| compound | space group | case | theory | remark | result | lab value |
|---|---|---|---|---|---|---|
| M'-YTaO4 | P2/c | biaxial ε_∥ = +1%, (100) plane | PBEsol | without LO-TO splitting | highest-frequency Γ mode without LO–TO splitting 798 cm⁻¹ | unstrained YTaO4 (M' (modified monoclinic), P2/c): highest zone-centre phonon = 818 cm⁻¹ (powder, Raman-active modes only, Raman spectroscopy) |
| rhombohedral Sc2Co3Ga | R-3m | - | PBEsol+DMFT | - | calculated energy band gap 0.00 eV | - |